Computed values

Compound & Symmetry & System & Functional & Remark & Axial ¹⁸¹Ta hyperfine coupling b (A∥ = a + 2b) [MHz] \\
\hline
monoclinic ZrO$_{2}$ & P2$_{1}$/c, no. 14 & Ta–H defect pair ($\mathrm{Ta_{Zr}}$–$\mathrm{H_{i}}$), charge -1, spin 1/2, about C1 symmetry, nucleus: Ta with 1 H at 1.81 Å and 7 O at 2.07 to 2.32 Å, part of the defect and with the most spin & DD-PBE0 on HSE06 geometries & transition-metal guests' couplings missed their lab check; the orbital term is left out, and may be large; the isotropic part lacks core polarization & -66.6 \\